Formula, System, Method, Remark, NQCC C_Q for ¹⁷O [MHz]
amorphous oxide of In and Zn in the atomic ratio 1:1, "O atom (bonded to 1 In and 2 Zn; 3.98 Å from the defect) at an O vacancy (charge +2; the missing O was bonded to 1 In and 2 Zn; nearest metals Zn at 2.0 Å, In at 2.1 Å, Zn at 2.4 Å, Zn at 3.4 Å and Zn at 3.4 Å)", LAK on r²SCAN geometries, such values missed their lab check; a learned potential made the glass; includes a lasting rearrangement of the glass, 5.04